HSE06 with spin-orbit coupling run on Cs2Ag2CdAs2 (C2/m, #12) finished: calculated band-gap energy = 2.23 eV
DFT (r2SCAN) run on FeNi2Cu (P4/mmm) finished: ρ_calc = 8.83 g/cc, E_hull (compound itself excluded from the hull) = 74 meV/atom, E_coh = 4.48 eV/atom, DOS at the Fermi level = 0.58 per eV per atom
DFT (r2SCAN) run on Fe2Pd3CuAl6 (P-3m1, #164) finished: E_hull (compound itself excluded from the hull) = 41 meV/atom, DOS at the Fermi level = 0.36 per eV per atom
r²SCAN+rVV10 run on Ga3CrTe6 (P2/c, #13) finished: cell volume per atom = 29.9 Å³ per atom
r²SCAN+rVV10 run on PtOF2 (Cmmm) finished: heat of formation = -0.88 eV/atom
DFT (r2SCAN) run on Hf2TiN4 (Pbam, #55) finished: magnetic moment = 0.00 μB per atom
DFT (r2SCAN) run on Ca2Fe3IrSi4 (P1, #1) finished: magnetic moment = 0.00 μB per atom
DFT (r2SCAN) run on LaPd6Si3 (P4/mmm) finished: ρ_calc = 8.10 g/cc, E_hull (compound itself excluded from the hull) = 240 meV/atom, E_coh = 4.83 eV/atom, DOS at the Fermi level = 0.49 per eV per atom
PBEsol+DMFT at 600 K with a fixed double counting run on CuCoSe2 (Cm, #8), double counting: fixed, bands: pbesol, kelvin: 600 finished: spectral weight on magnetic ions normalised to the total at the poorer edge of the DMFT energy gap, assigned 0 if there is no gap or a broad band sets it = 0.00 %
DFT (r2SCAN) run on SrV4N4 (I4/m, #87), (120) surface finished: surface formation energy = 1.46 J/m2
DFT (r2SCAN) run on Y5Si2 (C2/m) finished: ρ_calc = 4.36 g/cc, E_hull (compound itself excluded from the hull) = 44 meV/atom, E_coh = 4.83 eV/atom, DOS at the Fermi level = 0.64 per eV per atom
DFT (r2SCAN) run on SrHf2CoP4 (R-3m, #166) finished: ρ_calc = 6.79 g/cc, E_hull (compound itself excluded from the hull) = 92 meV/atom, E_coh = 5.20 eV/atom, DOS at the Fermi level = 0.26 per eV per atom
r²SCAN+rVV10 run on AuIn2Bi (P-3m1, #164) finished: heat of formation = -0.19 eV/atom
DFT (r2SCAN) run on MnAl2B6 (R-3m) finished: highest magnetic moment on any atom = 3.39 μ_B, magnetisation μ_0M = 0.00 T, Fermi-level spin polarization magnitude = 0.00 %, lowest energy among non-FM spin configurations, referenced to FM = -89 meV per magnetic atom
r²SCAN+rVV10 run on Ho2CrO2S4 (P-1, #2) (remark: 4f moments left out; the magnetic order is undecided) finished: highest magnetic moment on any atom = 2.78 μ_B, magnetisation μ_0M = 0.19 T, lowest energy among non-FM spin configurations, referenced to FM = 0.0 meV per magnetic atom
DFT (r2SCAN) run on NbNiSi (Cmcm, #63), (021) surface finished: electron work function = 4.10 eV
r²SCAN+rVV10 run on Ag3CuTeS (P2_1/m, #11), (001) surface finished: surface formation energy = 0.43 J/m2
DFT (r2SCAN) run on LuSbO4 (P2/c) finished: shear modulus = 70 GPa, elastic modulus = 179 GPa
DFT (r2SCAN) run on Hf3In2Ga (P2_1, #4) finished: heat of formation = -0.33 eV/atom
DFT (r2SCAN) run on Ba3ScInN4 (P-1, #2) finished: cell volume per atom = 23.4 Å³ per atom
r²SCAN+rVV10 run on ordered CdTe0.25Se0.75 (P-4m2, #115) finished: magnetic moment = 0.00 μB per atom
r²SCAN+rVV10 run on Ta2Bi2O (P1) finished: heat of formation = -0.80 eV/atom
r²SCAN+rVV10 run on MnFeTe2 (Pmma, #51) finished: magnetic moment = 0.00 μB per atom
DFT (r2SCAN) run on MgFeCo2 (R3m, #160) finished: ρ_calc = 6.13 g/cc, E_hull (compound itself excluded from the hull) = 198 meV/atom, E_coh = 3.87 eV/atom, DOS at the Fermi level = 0.58 per eV per atom
r²SCAN+U run on Fe21Al8O40 (P1, #1) finished: bulk modulus K = 181 GPa
r²SCAN+U run on Cr2WO6 (Pbcn, #60) finished: heat of formation = -2.25 eV/atom
DFT (r2SCAN) run on Y2MoN4 (Pnma, #62) finished: ρ_calc = 5.11 g/cc, E_hull (compound itself excluded from the hull) = -82 meV/atom, E_coh = 6.16 eV/atom
DFT (r2SCAN) run on TiNbSn2 (C2, #5) finished: magnetic moment = 0.00 μB per atom
hybrid DFT (HSE06) run on Fe2W2O9 (R-3c, #167) finished: calculated lowest direct bandgap = 2.98 eV
DFT (r2SCAN) run on Ga2Si2O7 (P-31m, #162), NSP calculation finished: ρ_calc = 3.90 g/cc, E_coh = 5.71 eV/atom
r²SCAN+rVV10 run on Cu2MgSiTe4 (Pc) finished: heat of formation = -0.30 eV/atom
r²SCAN+U fit to orders, Monte Carlo run on Fe2TiO4 (C2/m, #12), transition: Curie finished: T_C from J_ij fitted to energies of spin configurations = 42 K [experiment: Fe2TiO4 (inverse spinel, Fd-3m): Curie temperature = 142 K (weak ferromagnetism from canted sublattices, approximate)]